Calculated properties

compound	space group	method	remark	formation energy [eV/atom]
Ga4PAs2Sb	R3m	PET-OMat-S (machine-learned potential)	-	-0.26
Sr2ZrPdO6	Fm-3m, no. 225	r2SCAN+D3(BJ)	-	-2.67
In3AlAsSb3	Pm	PBEsol	-	-0.10
C4S6	P21/c, no. 14	LDA	-	0.26
NbPtCu4	F-43m, no. 216	MS-PBEl	-	-0.20
Y2ScN2	Cm, no. 8	r2SCAN	-	-1.57
Hg6S2TeSe3	P1, no. 1	r2SCAN+D3(BJ)-ATM	-	-0.23
HfTa2N	P4/nmm, no. 129	r2SCAN+D3(BJ)	-	-0.94
InGa2PAs2	Imm2	LDA	-	-0.29
La2OS2	P4/nmm, no. 129	rVV10	-	-2.78
BaCdF4	Cmcm, no. 63	LDA	doubtful: it includes the strain energy of another functional's geometry	-3.10
WRuCo2	I-4m2, no. 119	HSE06	doubtful	0.05